Simulation summary

Sn4SI6 in C2/m, No. 12
functional: r²SCAN+SOC
valence-band spin splitting Δ_v: 0.00 meV
valence-band spin-splitting constant: 0.00 eV Å
SOC-induced conduction-band spin splitting: 0.00 meV
spin-splitting strength α in the conduction band: 0.00 eV Å

BaCa(BO3)F in Cm, No. 8
functional: r²SCAN+SOC
valence-band spin splitting Δ_v: 0.00 meV
SOC-induced conduction-band spin splitting: 0.00 meV

RhSeF in C2/m, No. 12
functional: r²SCAN+SOC
valence-band spin splitting Δ_v: 0.00 meV
valence-band spin-splitting constant: 0.00 eV Å
SOC-induced conduction-band spin splitting: 0.00 meV
spin-splitting strength α in the conduction band: 0.00 eV Å

BaPdCl4 in Pbcn, No. 60
functional: r²SCAN+SOC
valence-band spin splitting Δ_v: 0.00 meV
valence-band spin-splitting constant: 0.00 eV Å
SOC-induced conduction-band spin splitting: 0.00 meV
spin-splitting strength α in the conduction band: 0.00 eV Å

Cs3Na2I5 in Immm, No. 71
functional: r²SCAN+SOC
valence-band spin splitting Δ_v: 0.00 meV
valence-band spin-splitting constant: 0.00 eV Å
SOC-induced conduction-band spin splitting: 0.00 meV
spin-splitting strength α in the conduction band: 0.00 eV Å

AgPtPS2 in Cmc21
functional: r²SCAN+SOC
valence-band spin splitting Δ_v: 0.00 meV
valence-band spin-splitting constant: 0.10 eV Å
SOC-induced conduction-band spin splitting: 7 meV

KNaAgCl3 in P2_1/m, No. 11
functional: r²SCAN+SOC
valence-band spin splitting Δ_v: 0.00 meV
valence-band spin-splitting constant: 0.00 eV Å
SOC-induced conduction-band spin splitting: 0.00 meV
spin-splitting strength α in the conduction band: 0.00 eV Å

Li8ZrO6 in R-3, No. 148
functional: r²SCAN+SOC
valence-band spin splitting Δ_v: 0.00 meV
valence-band spin-splitting constant: 0.00 eV Å
SOC-induced conduction-band spin splitting: 0.00 meV
spin-splitting strength α in the conduction band: 0.00 eV Å